Q: What does GGA-PBEsol give for the Al_Si substitutional defect at the (113) twin boundary in C54-type TiSi2 (one impurity atom per 0.72 nm², a being the shortest cell edge and c the longest) (remark: not checked against measurements)?
A: The E_seg at the most stable segregation site, relative to a substitutional site in bulk TiSi2 (negative if bound) is -0.71 eV.

Task: estimate the HSE result for As_{i} in cubic gallium arsenide (q = 0, S = 1/2, approximate Cs symmetry).
Answer: integrated spin density summed over all As sites 0.85 electrons and integrated spin density summed over all Ga sites 0.15 electrons

Task: estimate the r²SCAN on HSE06 geometries result for Ta_{i} in m-hafnium oxide (charge -2, spin 1/2, about C1 symmetry, nucleus: Hf with 7 O at 2.09 to 2.26 Å, 2.86 Å from the atom with the most spin) (remark: this charge is never the stable one).
Answer: integrated spin magnetization in the atom's Voronoi volume 0.069 electrons

Task: estimate the B3LYP-D4/C-PCM with 12 explicit outer waters result for [Mn(CH2N5)(H2O)5]+ in water (octahedral, sextet, ligand bound by 1 ring N; ligand, in any protonation state: 5-aminotetrazolate).
Answer: d_av(Mn–N_ring) 2.265 angstrom, average Mn–OH₂ bond length 2.230 angstrom, n_HB donated to outer-shell waters 9 and H-bond count with outer waters (solute as acceptor) 7

Q: What does HSE06 on r²SCAN geometries give for an O atom (bonded to 2 In, 1 Ga and 1 Zn; 3.07 Å from the defect) at interstitial H (charge -1; as a hydroxyl; nearest metals Ga at 2.5 Å, Zn at 2.7 Å, In at 2.8 Å, Ga at 3.4 Å and Zn at 3.6 Å) in amorphous InGaZnO_x (In/Ga/Zn molar ratio 1/1/4) (remark: such values missed their lab check; a learned potential made the glass; metals trap two of the electrons, and in HSE06 such forms are almost never as stable as charge +1; includes a lasting rearrangement of the glass; the sign means little, as η is near 1)?
A: The oxygen-17 quadrupolar coupling C_Q is 3.42 MHz.

Task: estimate the harmonic transition-state theory on r²SCAN+rVV10//rev-vdW-DF2 result for CHCHCHCHC(a) → CCHCHCHC(a) + H(a) on the Rh(111) facet (remark: the same calculation in rev-vdW-DF2 missed its lab check on barriers; the slab's lower magnetic state isn't used).
Answer: lg(k_fwd/s⁻¹) at 200 °C 11.0, lg(k_fwd/s⁻¹) at 300 °C 11.5, lg(k_fwd/s⁻¹) at 400 °C 11.9 and lg(k_rev/s⁻¹) at 300 °C, site-normalised, unit coverages 7.3

Q: What does B2GP-PLYP-D3(BJ)//ωB97X-D3(BJ) give for the gas-phase EI fragmentation pathway TiF(NH2) + e⁻ → [TiF]⁺ + NH2 + 2e⁻ (remark: not checked against measurements)?
A: The 0 K thermochemical threshold energy is 10.93 eV.

Q: What does r²SCAN+rVV10 give for one Pt atom on free-standing monolayer h-BN with a 21.8° tilt boundary of pentagons and heptagons, with N-N bonds (remark: not checked against measurements)?
A: The out-of-plane diffusion barrier across the sheet from the top side, from the landing site is 2.20 eV and the energy barrier for penetration through the sheet from below, measured from the landing site is 2.20 eV.

Q: What does binary-encounter-Bethe (BEB) theory on Hartree-Fock orbitals with an ωB97M-V threshold give for gaseous WCl5(NCO) (name: pentachloro(isocyanato)tungsten) (remark: not checked against measurements; Hartree-Fock's electronic state may differ from DFT's)?
A: The electron-impact TICS at 100 eV is 21.8 Å², the electron-impact TICS at 200 eV is 17.5 Å², the electron-impact TICS at 500 eV is 10.3 Å² and the electron-impact TICS at 1000 eV is 6.26 Å².

Task: estimate the r²SCAN result for Sn on Ta's site in amorphous Ta4N5 (mean over sites) (remark: not checked against measurements; a learned potential made the glass; only 1 site gave a value; sites were chosen for an easy hop of the host's atom).
Answer: difference in vacancy-mediated diffusion activation energy from Ta self-diffusion, taken as barrier difference less vacancy binding energy -0.79 eV

Task: estimate the PBEsol (partly with r²SCAN force constants) + T-matrix and Boltzmann transport result for Pt_{Al} in 2H-aluminum nitride (charge state -3, off-center Pt, free-carrier scattering neglected, defect concentration 1×10²⁰ cm⁻³, directionally averaged) (remark: the same calculation in r2SCAN missed its lab check on dopants that give free carriers).
Answer: lattice thermal conductivity at 300 K with defect scattering from the mass difference only 111 W/(m K)

Task: estimate the r²SCAN result for polar orthorhombic (Pca21) HfO2 with Al on 6.25% of the cation sites and Nb on 6.25% of the cation sites (stress-free, one quasi-random Hf28Al2Nb2O64 cell, uniform polarization reversal through the tetragonal structure) (remark: the same calculation in r2SCAN+rVV10 missed its lab check; the tetragonal structure is distorted; real films switch at far lower fields).
Answer: intrinsic coercive field from max. dE/dP along the path, forward switching 9.9 MV/cm and E_c,int from the path's maximum slope, backward direction 10.5 MV/cm